First-principles data

DFT (PBEsol) predicts that a (010)-oriented monoclinic Na2O4SnZn surface (C2/m) (6.3 Å film) has an average distance from each atom to its closest neighbor of 2.076 Å, a distance between the top and bottom atomic planes of the slab of 4.950 Å and a minimum atomic pair distance r_min of 1.939 Å.
HSE06 hybrid DFT predicts that rhombohedral BrClN2Zr2 (R3m) has a calculated band gap Eg of 2.62 eV.